With rev-vdW-DF2, we obtain for the reaction Ru(C2H5)Cp(CO)2* + O* → Ru(C2H5)(CO)2* + cyclo[CH(O)CHCHCHCH]* on Ru(0001) precovered with 5.0 O per nm² (1.59 nm² of surface per periodic cell) (remark: this method missed its lab check on clean surfaces' barriers; the barrier may be too high, as the path starts above the reactants' lowest state; only an estimate, as no saddle converged) an E_act vs. separately adsorbed reactants of 2.02 eV. Calculations on the reaction cyclo[CCH2CHCHCCHCHCH]* + O* → cyclo[CCHCHCHCCHCHCH]* + OH* on Rh(100) with rev-vdW-DF2 (remark: this method missed its lab check) yield an E_act vs. separately adsorbed reactants of 0.97 eV. Calculations on HI* + F* → HF* + I* on Ir(111) (13.6 F/nm² precoverage) (1.03 nm² of surface per periodic cell) with optB88-vdW//rev-vdW-DF2 (remark: the same calculation in rev-vdW-DF2 missed its lab check on clean surfaces' barriers; an adsorbed state may be short-lived; the path may rise further; only an estimate, as no saddle converged; the top lies below the separated reactants or products) yield an E_act vs. separately adsorbed reactants of -0.07 eV.